Simulation summary

Crystal, Space group, System, Method, Remark, Tensile surface stress averaged over directions [N/m]
Ba2ZnN2, I4/mmm, "(101) surface, ending in Ba over N", r2SCAN, "The ionisation energy lies outside the usual range, so it may be wrong", 0.8
(001) Mg2CrRh5B2 surface, No. 127, "top layer a half-occupied layer of Mg2CrB2, then 5 Rh", r2SCAN, -, 1.5
(100) CdZn4Se5 surface, No. 119, "top layer CdZn4Se5, then CdZn4Se5", r2SCAN, -, 0.3
β-FeP4, C2/c, "(010) surface, ending in FeP2 over 2 P", r2SCAN, -, 0.1